Computed values

| Compound | Case | Functional | Remark | Result |
|---|---|---|---|---|
| surface-hydroxylated (0001) α-Al2O3 (areal density of bridging OH = 15.3 nm⁻²) | N atom (in a molecule with no bond to the surface; bonded to H and 2 Si; donating an H bond to O) of intact adsorbed SiMe3(NHSiMe3), adsorbed at an areal density of 0.73/nm² | r2SCAN ΔSCF on r2SCAN+rVV10 geometries | not checked against measurements | core-level N 1s binding-energy shift (relative to N bonded to H and 2 Si in gaseous SiMe3(NHSiMe3)) -1.13 eV; initial-state part of the N 1s shift (relative to N bonded to H and 2 Si in gaseous SiMe3(NHSiMe3)) -0.23 eV; final-state (screening) part of the N 1s shift (relative to N bonded to H and 2 Si in gaseous SiMe3(NHSiMe3)) -0.90 eV |
| AlN | Ge_Al–Y_Al, charge +1, atom: N with 1 Ge at 1.84 Å, 2 Al at 1.88 to 1.90 Å and 1 Y at 2.19 Å, 1.8 Å from the defect | HSE06 ΔSCF on r2SCAN geometries | such values missed their lab check | core-level N 1s binding-energy shift (relative to the perfect crystal) 0.70 eV |
| β-Si3N4 (0001) facet functionalized with NH2 at 6.0/nm² and NH at 6.0/nm² | N atom (in C8H20N3W; bonded to C and W; one of 2 alike) of the adsorbed product of the step N-W(NtBu)2(NMe2)* + NH3 → N-W(NtBu)2(NH2)* + HNMe2 (earlier: W(NtBu)2(NMe2)2 binds at N-H and loses NMe2 as HNMe2), adsorbed at an areal density of 0.67/nm² | PBEsol ΔSCF on r2SCAN+rVV10 geometries | not checked against measurements; the product may have lower forms | core-level N 1s binding-energy shift (relative to N bonded to C and W in gaseous W(NtBu)2(NMe2)2) -0.96 eV |